First-principles data

## the reaction Rh(C2H4)2(acac)* → Rh(C2H4)(acac)* + C2H4* on Rh(211) precovered with 5.6 CH3 per nm², 1.78 nm² cell, acac: acetylacetonate
r2SCAN+rVV10//rev-vdW-DF2 results
remark: the same calculation in rev-vdW-DF2 missed its lab check on clean surfaces' barriers; DFT didn't follow the whole path; the slab's lower magnetic state isn't used
forward barrier Ea,fwd, referenced to the adsorbed reactant: 0.36 eV
saddle-point energy with respect to the gaseous reactant: -1.21 eV

## reaction Ti(C6H6)2* → Ti(cyclo[CCHCHCHCHCH])(C6H6)* + H* on Si-terminated C54-TiSi2(111) precovered with 13.2 H per nm², periodic surface cell of 1.82 square nanometres
optB88-vdW//rev-vdW-DF2 results
remark: the same calculation in rev-vdW-DF2 missed its lab check on clean surfaces' barriers; the surface itself rearranges; the layer rearranges into a lower form than its reference; the layer has a lower arrangement that the search missed; counts from the reactant's rearranged layer; the search may have missed a lower arrangement of the layer; may include a further rebuilding of the surface
forward barrier Ea,fwd, referenced to the adsorbed reactant: 1.03 eV

## the reaction Ru(dmpd)2* → Ru(dmpd)* + dmpd* on Ru(0001) precovered with 7.5 O per nm², 1.59 nm² cell, dmpd: 2,4-dimethylpentadienyl
r2SCAN+rVV10//rev-vdW-DF2 results
remark: the same calculation in rev-vdW-DF2 missed its lab check on clean surfaces' barriers; the barrier may be far too high, as the path may not begin at the reactant's lowest pose; DFT didn't follow the whole path; the saddle is mainly another motion than the bond's breaking
forward barrier Ea,fwd, referenced to the adsorbed reactant: 0.68 eV

## cleavage of CHC* into CH* and C* on Al/Cu-terminated θ-CuAl2(101)
optB88-vdW//rev-vdW-DF2 results
remark: the same calculation in rev-vdW-DF2 missed its lab check; the saddle has no imaginary mode on a rigid slab; the surface itself rearranges
forward barrier Ea,fwd, referenced to the adsorbed reactant: 1.15 eV